DFT results

- hexagonal TiN(11$\bar{2}$0) surface (P$\bar{6}$m2), film thickness 5.7 Å: PBEsol DOS near E$_{F}$ (about ±0.2 eV) 0.641 states/eV per atom, DOS spin polarization near E$_{F}$ 2.31 %
- tetragonal Zr$_{3}$Si$_{2}$ (P4/mbm): PBE lattice constant a 7.111 angstrom, c-axis length 3.696 angstrom, crystal density 5.861 g/cm3, average nearest-neighbor distance ⟨d$_{NN}$⟩ 2.652 angstrom, closest atom–atom distance 2.464 angstrom [measured: a = 7.081 Å (U3Si2 type), density 5.88 g/cm³ (U3Si2 type)]
- CrTaN2 (Cm): r2SCAN (remark: not the ground state) net spin moment 0.73 μB per atom
- orthorhombic Ti$_{2}$N$_{2}$ClBr (Pmm2), $\mathrm{Te_{Br}}$ center, 1 in every 4 substituted: PBE+D3(BJ) energy of substitution 2.59 eV
- FeNiB2 (Pmc21), (010) surface, 7.9 Å film: r2SCAN (remark: doubtful) workfunction 5.19 eV
- smithsonite (ZnCO3) (R-3c), neutral Zn vacancy, 40-atom cell: PBEsol (remark: doubtful: the moment doesn't fit the electron count, so bands are partly filled on this k-mesh) computed largest eigenvalue gap in the neighborhood of the Fermi level 3.832 eV, computed energy separation between the highest filled and lowest empty states 0.000 eV
- monoclinic MgAl(0 0 1) surface (P2/m), film thickness 7.6 Å: PBE (remark: doubtful) DOS near E$_{F}$ (about ±0.2 eV) 0.432 states/eV per atom
- rhombohedral InGaS$_{2}$ (R3m): PBE+D3(BJ) (remark: without LO-TO splitting) top zone-centre optical mode 323 cm^-1
- trigonal RbAu$_{3}$Se$_{2}$ (P$\bar{3}$m1), $\mathrm{Bi_{Se}}$ center, 1 in every 12 substituted: r2SCAN+D3(BJ) computed largest eigenvalue gap in the neighborhood of the Fermi level 1.261 eV, computed energy separation between the highest filled and lowest empty states 0.000 eV
- monoclinic Ti$_{2}$W$_{2}$Cu (Cm): PBEsol DOS near E$_{F}$ (about ±0.4 eV) 0.991 states/eV per atom
- Ti4PdPt3Sn3Si (R3m): PBEsol formation energy -0.81 eV/atom
- RbNiCl3 (P63/mmc), neutral Cl vacancy, 30-atom cell: PBE computed largest eigenvalue gap in the neighborhood of the Fermi level 0.534 eV, computed energy separation between the highest filled and lowest empty states 0.175 eV
- trigonal SnSSe (P3m1), two-dimensional crystal, 2 ML: PBE+D3(BJ) average nearest-neighbor distance ⟨d$_{NN}$⟩ 2.642 angstrom, distance between the outermost atomic planes 9.089 angstrom, mean interlayer distance 6.059 angstrom
- trigonal SiC (P3m1), $\mathrm{N_{C}}$ center (site 4 of 5), 1 in every 20 substituted: r2SCAN (remark: doubtful) energy of substitution -0.02 eV
- trigonal Au$_{3}$In$_{2}$Ga$_{4}$ (P$\bar{3}$m1): MACE-MPA-0 (machine-learned potential) formation energy -0.23 eV/atom
- WMoS4 (Pmmn), sheet, 1 layer: HSEsol conduction band minimum below the vacuum level 3.88 eV
- rhombohedral In$_{5}$P$_{3}$As$_{2}$(11$\bar{2}$0) surface (R3m), film thickness 4.2 Å: PBEsol+D3(BJ) conduction band minimum below the vacuum level 3.53 eV
- gamma-LiAlO$_{2}$(0 0 1) surface, film thickness 6.3 Å: PBEsol specific surface energy 1.65 J/m2
- tetragonal Na$_{2}$Ti$_{2}$Sb$_{2}$O (I4/mmm), neutral $\mathrm{Sb_{i}}$ center, pure-element reservoirs, 35-atom supercell: PBEsol ΔE$_{f}$ 2.75 eV
- tetragonal ZrCoNiSi$_{2}$ (I$\bar{4}$m2), $\mathrm{Sc_{Zr}}$ center, 1 in every 5 substituted: r2SCAN (remark: doubtful) net spin magnetisation per cell 5.849 μB
- C15 KBi$_{2}$, neutral $\mathrm{v_{K}}$ center, 24 atoms/cell: r2SCAN (remark: doubtful: the k-mesh, or the interpolation on it, may be too coarse) DOS near E$_{F}$ (about ±0.4 eV) 0.265 states/eV per atom
- trigonal Au$_{3}$AgIn(11$\bar{2}$0) surface (P3m1), film thickness 4.6 Å: r2SCAN workfunction 4.74 eV
- monoclinic InGa$_{3}$P$_{2}$As$_{2}$(0 1 0) surface (Cm), film thickness 8.0 Å: PBEsol average nearest-neighbor distance ⟨d$_{NN}$⟩ 2.386 angstrom, height difference between the highest and lowest nuclei in the film 6.599 angstrom, closest atom–atom distance 2.323 angstrom
- ThPt2 (Fd-3m), Lu substituting for Th, 1 in 8: r2SCAN DOS near E$_{F}$ (about ±0.4 eV) 0.614 states/eV per atom